- OH-terminated α-cristobalite SiO2(101) with 4.9 single Si-OH groups per nm², band of the bend of OH bonded to Si (one mode per cell) at the reacting site before the step Hf-O-H* + SiH(NMe2)3 → Hf-O-SiH(NMe2)2* + HNMe2 (earlier: HfCl4 binds at O-H and loses Cl as HCl, then H2O replaces the grafted group's Cl with OH, releasing HCl (three times)), 1.6 nm² cell: r2SCAN+rVV10 (remark: not checked against measurements) surface-normal component of the infrared intensity per cell 34 km/mol